DFT results

1. YPdAuIn intermetallic (space group No. 216), (110) facet, 4.8 Å film: r2SCAN (remark: doubtful) density of states within about 0.2 eV of the Fermi energy 0.580 states/eV per atom
2. MoAl intermetallic (space group No. 227): LDA density of states within about 0.2 eV of the Fermi energy 0.277 states/eV per atom
3. Co₂AgCu₂Al₅ intermetallic (space group No. 8), (010) facet, 6.0 Å film: HSE06 density of states within about 0.2 eV of the Fermi energy 0.332 states/eV per atom
4. InSSeZr (space group No. 160): HSE06 density of states within about 0.2 eV of the Fermi energy 0.421 states/eV per atom, average v_F 5.108 10⁵ m/s
5. (100) CuOPTh surface (space group No. 129), 5.8 Å film: r2SCAN density of states within about 0.2 eV of the Fermi energy 0.203 states/eV per atom
6. VWMoRu intermetallic (space group No. 216), (110) facet, 4.3 Å film: r2SCAN density of states within about 0.2 eV of the Fermi energy 0.889 states/eV per atom
7. MgIn₆Sn₂ intermetallic (space group No. 164): r2SCAN (remark: doubtful) density of states within about 0.2 eV of the Fermi energy 0.334 states/eV per atom
8. indium aluminum antimonide (In₂AlSb₃) (space group No. 59), (100) facet, 10.0 Å film: PBEsol density of states within about 0.2 eV of the Fermi energy 0.361 states/eV per atom
9. SrLa3Zn2 (space group P4/mmm), (101) surface, 7.2 Å film: HSE06 (remark: doubtful) density of states within about 0.2 eV of the Fermi energy 0.997 states/eV per atom
10. Mn3Zn2Ga2 (space group C2/m), (100) surface, 4.5 Å film: PBEsol density of states within about 0.2 eV of the Fermi energy 0.748 states/eV per atom, largest atomic spin magnetic moment 2.834 μ_B
11. Co3Pd, (0001) film, about 8 Å thick, with W for the outermost Pd: mTASK density of states within about 0.2 eV of the Fermi energy 0.790 states/eV per atom, DOS spin polarization near E_F -51.41 %, largest atomic spin magnetic moment 1.919 μ_B
12. BaCuBiAs (space group P4/nmm), (100) surface, 4.4 Å film: HSE06 (remark: doubtful) density of states within about 0.2 eV of the Fermi energy 0.335 states/eV per atom
13. MoPt₃Pd₃ intermetallic (space group No. 176), (0001) facet, 11.2 Å film: r2SCAN+rVV10 density of states within about 0.2 eV of the Fermi energy 0.778 states/eV per atom
14. Au₂SiTe₄, (101) surface slab, about 10 Å thick (on the ordered crystal's own axes), with Se for the outermost Te: PBEsol density of states within about 0.2 eV of the Fermi energy 0.575 states/eV per atom
15. Co₅NiGa₆ intermetallic, (010) surface slab, about 12 Å thick ({110} on the underlying cubic axes), with Fe for the outermost Co: PBEsol density of states within about 0.2 eV of the Fermi energy 0.825 states/eV per atom, DOS spin polarization near E_F -43.50 %, largest atomic spin magnetic moment 1.872 μ_B
16. rammelsbergite (nickel diarsenide), (100) facet, 9.5 Å film: r2SCAN density of states within about 0.2 eV of the Fermi energy 0.286 states/eV per atom